{"formula": "tetragonal TaW₄Ge₂Si₈", "sg": "I4/mmm", "xc": "DFT-r2SCAN", "density of states at the Fermi level [per eV per atom]": 0.15}
{"formula": "V6WCr2", "sg": "P-1", "xc": "DFT-r2SCAN", "number of 3d electrons per vanadium atom in filled states": 4.0, "centre of gravity of the occupied V 3d states with respect to the Fermi energy [eV]": -1.45, "number of 5d electrons per tungsten atom in filled states": 5.1, "centre of gravity of the occupied W 5d states with respect to the Fermi energy [eV]": -2.43, "number of 3d electrons per chromium atom in filled states": 5.2, "centre of gravity of the occupied Cr 3d states with respect to the Fermi energy [eV]": -1.78}